Calculated properties

formula; space group; functional; result
ordered FeSn1.5Si0.5; I4mm; PBEsol+DMFT; "maximum PM-phase persistent d-shell moment 0.947 μ_B; largest instantaneous d-electron local moment 1.921 μ_B; quasiparticle mass enhancement 1/Z 2.422"
Ca2AgCuS4; C2/m; PBEsol+DMFT; "maximum PM-phase persistent d-shell moment 0.019 μ_B; largest instantaneous d-electron local moment 0.556 μ_B; quasiparticle mass enhancement 1/Z 1.007"
LuTi2Al4; I4/mmm; PBEsol+DMFT; "maximum PM-phase persistent d-shell moment 0.328 μ_B; largest instantaneous d-electron local moment 1.680 μ_B; quasiparticle mass enhancement 1/Z 1.210"
HRhS2; Pmn21; PBEsol+DMFT; "maximum PM-phase persistent d-shell moment 0.000 μ_B; largest instantaneous d-electron local moment 1.172 μ_B"